DFT results

1. reconstruction of clean monoclinic HfO2(001) in which 2 Br were then put in place of O at 2.8 per nm², recoil ejection of HfBr from the surface, kick along the outward normal to the group HfBr as a whole, which has 3 Hf-O and 1 Hf-Br bonds to the surface and whose Hf lies 2.47 Å below the highest atom, 1.06 nm² cell at 0 K, one trajectory after a recoil of 15.04 eV, the departing fragment being the kicked atoms with any ligands that hung on them, less any that have broken away: r2SCAN molecular dynamics (remark: may be off, as the trajectory didn't conserve energy well) kinetic energy of the departing fragment along the normal (at 190.48 fs) 1.10 eV